HgMgS4Zn2 [#8] by r²SCAN+D4 => electron effective mass 0.19 mₑ
CaH4KRb [#107] by HSE12s => electron effective mass 0.78 mₑ
AsIn3S3 [#8] by r²SCAN+rVV10 => electron effective mass 0.14 mₑ
ScSb3Se4Te2 [Pm] by MVS => electron effective mass 0.45 mₑ
GeHf2O8Si [#119] by DFT-PBEsol => electron effective mass 0.55 mₑ
Bi4Al3GaO12 [P2] by DFT-r2SCAN => electron effective mass 0.38 mₑ
AuBr2ClKRb3 [#6] by DFT-r2SCAN (remark: doubtful) => electron effective mass 0.64 mₑ
Al2As3In [#31] by DFT-PBEsol => electron effective mass 0.07 mₑ
CsS2Sc [#160] by r²SCAN+rVV10+SOC => electron effective mass 0.62 mₑ
F6SrZn2 [#162] by BEEF-vdW => electron effective mass 0.54 mₑ
Ca3SeC3 [P-6m2] by DFT-PBEsol => electron effective mass 1.17 mₑ
Ag3Cd2HgP3S12 [#5] by DFT-PBEsol => electron effective mass 0.28 mₑ
I2Se2Zr [#2] by r²SCAN+D3(BJ) => electron effective mass 1.74 mₑ
CdCl6SbTl [#149] by SCAN => electron effective mass 1.18 mₑ
Hf3ZrS2Se6 [Pm] by rVV10 => electron effective mass 0.49 mₑ
BiSiTe3 [#148], 2D slab, 2 layers by HSE06+D3 => electron effective mass 0.13 mₑ
As2Cd2PSbSi2 [#5] by TASK => electron effective mass 0.17 mₑ
Pb4Sn4S2TeSe5 [Pm] by DFT-r2SCAN (remark: doubtful: the gap is so narrow that the bands may be inverted) => electron effective mass 0.18 mₑ
AlSb [#136] by LAK => electron effective mass 0.23 mₑ; vs experimental value: AlSb (F-43m): electron mass 0.3 m_e (optical)
AsHRb2Zn [#11] by DFT (LDA) => electron effective mass 0.33 mₑ
CsKTe3 [#36] by DFT-HSE06 => electron effective mass 0.43 mₑ
Br2CaClNa [#63] by WC => electron effective mass 0.35 mₑ
Hf2S5SeSn [#8] by r²SCAN+rVV10 => electron effective mass 0.57 mₑ
Br2Cl3IPt2 [#9] by DFT-r2SCAN => electron effective mass 0.68 mₑ